Calculated properties

Formula & Symmetry & System & Theory & Result \\
\hline
CH3N3O2Se & P-1 & - & HSE06+D3(BJ) & calculated band gap 4.94 eV \\
Hg2Be3Se5 & R3m & - & r²SCAN & volume 21.7 Å³/atom \\
Fe6GaIn & P4/mmm & on the lattice of Fe6GaAl & r²SCAN & density of states within about 0.2 eV of the Fermi level 0.389 states/eV per atom; spin polarisation near the Fermi level -40.28 %; shear modulus (Hill average) 71.44 GPa; Young's modulus (Hill average) 193.0 GPa; elastic constant C11 247.8 GPa; elastic constant C12 219.2 GPa \\
PtCu6 & R-3 & - & HSE06 & lowest optical phonon at the zone centre (negative if imaginary) 111.6 cm⁻¹ \\
Ba2GeS3 & C2/c & - & HSE06 & calculated smallest direct gap 3.107 eV; median energy of the optical transitions 5.520 eV \\
CuAg3Al3 & R3m & - & PBEsol & calculated band gap 0.00 eV \\
Cu8Ge & I4/mmm & under 20 GPa pressure & r²SCAN & lattice constant a 7.364 Å; lattice constant c 3.560 Å; density 9.993 g/cm³; mean distance to the nearest neighbour 2.442 Å; shortest distance from Ge to its first shell of neighbours 2.467 Å; longest distance from Ge to its first shell of neighbours 2.495 Å \\
Sc3PtAu2 & P4/mmm & - & r²SCAN & formation energy -1.02 eV/atom \\
Sn7Si & Cm & - & r²SCAN & mean distance from the Sn site to its 4 nearest neighbours 2.799 Å \\
Ta4Mo3 & C2/m & -0.5% isotropic strain within the (001) plane & EAM (force field) & energy relative to the unstrained cell 0.829 meV/atom; mean in-plane stress, positive in tension -1.577 GPa \\
Bi2TaSbO8 & P2/c & - & r²SCAN & mean distance from the Sb site to its 4 nearest neighbours 1.884 Å \\
Au6InSn & P-6m2 & - & PET-OMAD-S (machine-learned potential) & shear modulus (Hill average) 11.84 GPa; Young's modulus (Hill average) 34.39 GPa; elastic constant C11 128.4 GPa; elastic constant C12 105.7 GPa; elastic constant C13 119.3 GPa; elastic constant C33 138.0 GPa \\